r2SCAN+rVV10 run on ReBrCl3 in C2/m finished: electron density of states mass = 4.2 m_e, effective density of conduction states at 300 K = 2.2e+20 per cm³, distance to the next conduction band of its spin = 0.04 eV, hole mass = 5.5 m_e, hole density of states mass = 11 m_e, effective density of valence states at 300 K = 9.1e+20 per cm³
r2SCAN+rVV10 run on K2CuInCl6 in Fm-3m finished: electron effective mass = 0.28 m_e
HSE06 hybrid DFT run on TiPrLiO4 in P4/nmm (remark: 4f levels left out) finished: calculated least direct gap = 4.17 eV
r2SCAN meta-GGA run on SnNiMg2 in P6_3/mmc finished: electrons per atom (filled shells, Ni 3d) = 9.1, band centre from the Fermi level (filled shells, Ni 3d) = -2.16 eV, electrons per atom (filled shells, Sn 5s) = 1.6, band centre from the Fermi level (filled shells, Sn 5s) = -8.21 eV, electrons per atom (filled shells, Sn 5p) = 3.8, band centre from the Fermi level (filled shells, Sn 5p) = -3.44 eV
r2SCAN meta-GGA run on Zn3PtRh2Y3 in P-62m finished: states at Fermi level with spin-orbit coupling = 0.60 per eV per atom, cohesive energy with spin-orbit coupling = 4.41 eV/atom
r2SCAN meta-GGA run on In3NiMg3Ge2 in P-62m finished: bulk modulus = 67 GPa
r2SCAN meta-GGA run on AgYF4 in Pnma finished: electrons per atom (filled shells, Ag 4d) = 10, band centre from the valence band top (filled shells, Ag 4d) = -0.65 eV, electrons per atom (filled shells, Y 4d) = 0.9, band centre from the valence band top (filled shells, Y 4d) = -4.89 eV, electrons per atom (filled shells, F 2p) = 5.6, band centre from the valence band top (filled shells, F 2p) = -4.00 eV
r2SCAN shifted to the HSE06 gap run on Pu3SrRb2O12 in P-1 finished: refractive index at 589 nm (at 25° from a) = 2.09, refractive index at 589 nm (at 42° from b) = 2.22, refractive index at 589 nm (at 47° from c) = 2.25
r2SCAN meta-GGA run on AlGaCaS4 in Cmcm finished: bulk over shear modulus = 3.10, longitudinal sound speed = 5.58 km/s, transverse sound speed = 2.65 km/s, mean sound speed = 2.98 km/s, Debye temperature = 313 K, minimum lattice thermal conductivity = 0.75 W/(m K)
r2SCAN+U run on PuInTlCl6 in Pc finished: energy above hull = 155 meV/atom, density = 4.81 g/cm³
r2SCAN+rVV10 run on C12H14N2 in P2_1 finished: formation energy = -0.06 eV/atom
r2SCAN+U run on PuScNa2O6 in R-3 finished: electrons per atom (filled shells, O 2p) = 4.7, band centre from the valence band top (filled shells, O 2p) = -1.89 eV
r2SCAN meta-GGA run on Cu3Mg5 in P4/mmm finished: reflectance (450 nm) = 81 %, reflectance (550 nm) = 79 %, reflectance (633 nm) = 81 %, reflectance (650 nm) = 80 %
r2SCAN+U run on CrMnBa2O6 in C2/m finished: volume = 13.7 Å³/atom
r2SCAN meta-GGA run on LaMnFeP2 in I-4m2 finished: mean spins with what they induce (Mn) = 3.38 μB, mean spins with what they induce (Fe) = 2.28 μB
r2SCAN+rVV10 run on SnIn4BiS8 in R3m finished: states at the Fermi level per eV per atom of its element (S 3p) = 0.096
r2SCAN meta-GGA run on MnGe2 in C2/m finished: mean Bader charge (Mn) = 0.40 e, mean Bader charge (Ge) = -0.20 e
r2SCAN+rVV10 run on CsAlS3 in Cc finished: electron mass (at 8° from the normal to the ab plane) = 2.0 m_e, electron mass (along b) = 2.8 m_e, electron mass (at 8° from a) = 3.8 m_e
r2SCAN+rVV10 run on Sn2AsTe in R-3m finished: absorption of a small sphere in water (400 to 700 nm) = 7.8 μm²/μm³, absorption of a small sphere in water (700 to 1350 nm) = 3.4 μm²/μm³
r2SCAN meta-GGA run on Ga2In2Pd3 in Immm finished: absorption of a small sphere in water (400 to 700 nm) = 21 μm²/μm³, absorption of a small sphere in water (700 to 1350 nm) = 5.5 μm²/μm³
r2SCAN meta-GGA run on Sn2IrSr in P2_1/m finished: wavelength (dip in reflectance) = 420 nm, reflectance (dip in reflectance) = 36 %
r2SCAN meta-GGA run on Zr3Pt in Pm-3n finished: formation energy = -0.60 eV/atom
HSE06 hybrid DFT run on TmNiP in P63/mmc (remark: 4f levels left out) finished: calculated band gap = 0.00 eV
r2SCAN+U+rVV10 run on VOI2 in Immm finished: states at Fermi level with spin-orbit coupling = 0.08 per eV per atom